wurtzite-type ZnO with magnesium substituted on 25% of the cation sites, no applied stress, one SQS realization with cell contents Zn36Mg12O48, uniformly poled (one domain); r2SCAN+rVV10 (remark: this method missed its lab check); d33 piezoelectric coefficient 14.3 pm/V; d31 piezoelectric coefficient -6.8 pm/V; d15 piezoelectric coefficient -12.2 pm/V; piezoelectric strain coefficient d33,f of a laterally clamped film, along c 6.90 pm/V